hydroxylated wurtzite ZnO(0001) (5.6 bridging OH/nm²), surface Zn atom (bonded to H and 3 O; 1.0 Å below the adsorbate-free surface's top heavy atom) beside reacted SiH4 (split into SiH3 (on O) and H (on Zn)), coverage 0.92 per nm² by r2SCAN ΔSCF on r2SCAN+rVV10 geometries (remark: its lab check passed, but had no case like this; the slab has an unscreened polarization field; other products may be lower) => relaxation contribution to the Zn 2p3/2 chemical shift with respect to the substrate peak -0.15 eV